DFT results

N on C's site with added H near the interface of nitrided SiO2 on the polar faces of 4H-SiC (6.4 Å into the 4H-SiC from interface 1, the Si face, (0001), of 4H-SiC against nitrided SiO2) was studied in r2SCAN (remark: one site in one model; a metastable level in HSE06; the passivant doesn't stay bonded at the defect; the same calculation in HSE06 missed its lab check), where its transition level above valence band of 4H-SiC (+1/0) equals 0.09 eV. an extra hydrogen atom in an interstitial position near the Al2O3/SiC(0001) boundary (4H polytype) (Al2O3/4H-SiC(000-1) C-face interface 2, 0.4 Å into the amorphous Al2O3, neighbours 1 C at q = +1 and 1 C at q = -1) was studied in TASK (remark: one site in one model; one charge is only metastable; includes a wider rearrangement of the stack; the H stays a proton, with its electrons on the stack's own atoms; the same calculation in HSE06 missed its lab check), where its transition level above valence band of 4H-SiC (0/-1) equals -2.15 eV.